DFT results

* Ti$_3$Nb$_2$Ru$_5$ (space group P4/mmm), (1 0 1) slab, 12.0 Å slab: PBEsol mean density of states in a window of roughly ±0.2 eV centred on E$_F$ 0.497 states/eV per atom
* TiV$_2$Si$_6$ (space group C222), (0 0 1) slab, 19.1 Å slab: HSE06 mean density of states in a window of roughly ±0.2 eV centred on E$_F$ 0.331 states/eV per atom
* PdNi, slab cut parallel to the (11$\bar{2}$0) plane, approximately 8 Å thick, with Pt on the outermost Pd sites: r2SCAN mean density of states in a window of roughly ±0.2 eV centred on E$_F$ 0.854 states/eV per atom, spin polarization P close to the Fermi level -63.26 %, maximum atom-resolved spin moment 1.170 μB
* Au$_3$In$_3$Sn$_2$ (space group Pmm2), (1 1 0) slab, 9.5 Å slab: EV93 mean density of states in a window of roughly ±0.2 eV centred on E$_F$ 0.378 states/eV per atom
* Zr$_2$Ti$_3$Si$_4$ (space group P2$_1$/c), (0 1 0) slab, 6.8 Å slab: r²SCAN+SOC mean density of states in a window of roughly ±0.2 eV centred on E$_F$ 0.807 states/eV per atom
* PtCu$_2$ (space group P$\bar{3}$m1): r2SCAN mean density of states in a window of roughly ±0.2 eV centred on E$_F$ 0.352 states/eV per atom
* LaSc$_2$Al$_3$ (space group P4/mmm), (1 1 0) slab, 9.8 Å slab: HSE12s+SOC mean density of states in a window of roughly ±0.2 eV centred on E$_F$ 0.359 states/eV per atom
* IrPd$_3$As$_8$ (space group R$\bar{3}$), (0001) slab, 3.5 Å slab: HSE06 mean density of states in a window of roughly ±0.2 eV centred on E$_F$ 0.367 states/eV per atom
* MgYAl$_4$ (space group Immm), (1 0 0) slab, 8.9 Å slab: PBEsol mean density of states in a window of roughly ±0.2 eV centred on E$_F$ 0.500 states/eV per atom
* Mo2Rh2Pt5 (space group C2/m), (100) surface, 8.2 Å film: HSE12s (remark: doubtful: the k-mesh, or the interpolation on it, may be too coarse) mean density of states in a window of roughly ±0.2 eV centred on E$_F$ 0.620 states/eV per atom
* FeCoPt$_2$ (space group I4/mmm), (1 0 0) slab, 7.5 Å slab: r2SCAN mean density of states in a window of roughly ±0.2 eV centred on E$_F$ 0.656 states/eV per atom, spin polarization P close to the Fermi level -45.29 %, maximum atom-resolved spin moment 3.374 μB
* Rh3BSn (space group I4/mcm): HSE06 mean density of states in a window of roughly ±0.2 eV centred on E$_F$ 0.246 states/eV per atom
* ZrNb$_2$N (space group P4/nmm): HSE06 mean density of states in a window of roughly ±0.2 eV centred on E$_F$ 0.515 states/eV per atom
* CrB-type HfAl (space group Cmcm), (1 1 0) slab, 9.3 Å slab: r2SCAN mean density of states in a window of roughly ±0.2 eV centred on E$_F$ 0.829 states/eV per atom
* Mg$_3$Y$_3$Au$_2$Ga (space group P$\bar{6}$2m), (10$\bar{1}$0) slab, 13.1 Å slab: PBEsol mean density of states in a window of roughly ±0.2 eV centred on E$_F$ 0.737 states/eV per atom
* V$_5$Mo$_3$ (space group P4/mmm), (1 1 0) slab, 4.3 Å slab: HISS mean density of states in a window of roughly ±0.2 eV centred on E$_F$ 1.033 states/eV per atom
* TiNi2Cu (space group Pmmn): PBEsol mean density of states in a window of roughly ±0.2 eV centred on E$_F$ 0.542 states/eV per atom
* RbCo$_3$O$_6$, slab cut parallel to the (010) plane, ca. 13 Å thick, in the ordered crystal's own setting: PBEsol mean density of states in a window of roughly ±0.2 eV centred on E$_F$ 0.508 states/eV per atom, spin polarization P close to the Fermi level -80.64 %, maximum atom-resolved spin moment 1.795 μB
* Pt$_2$Cu (space group I4/mmm), (0 0 1) slab, 22.3 Å slab: HSE06 mean density of states in a window of roughly ±0.2 eV centred on E$_F$ 0.740 states/eV per atom
* TaSn$_3$S$_2$Se$_6$ (space group P2/m), 2D form, layer count 1: HSE12s mean density of states in a window of roughly ±0.2 eV centred on E$_F$ 0.119 states/eV per atom
* Ca2MnBiO6 (space group C2/m), (010) surface, 11.1 Å film: LDA (remark: not the ground state) mean density of states in a window of roughly ±0.2 eV centred on E$_F$ 0.273 states/eV per atom, spin polarization P close to the Fermi level 57.16 %, maximum atom-resolved spin moment 2.889 μB
* BaCa2Mg (space group P4mm), (110) surface, 5.8 Å film: r2SCAN (remark: doubtful) mean density of states in a window of roughly ±0.2 eV centred on E$_F$ 1.121 states/eV per atom
* Zr3Zn2O (space group P4132), (001) surface, 7.2 Å film: r2SCAN mean density of states in a window of roughly ±0.2 eV centred on E$_F$ 0.708 states/eV per atom
* FeIrB, (100) film, about 8 Å thick (on the ordered crystal's own axes), with Mn for the outermost Fe: PBEsol mean density of states in a window of roughly ±0.2 eV centred on E$_F$ 0.569 states/eV per atom, spin polarization P close to the Fermi level -36.03 %, maximum atom-resolved spin moment 3.586 μB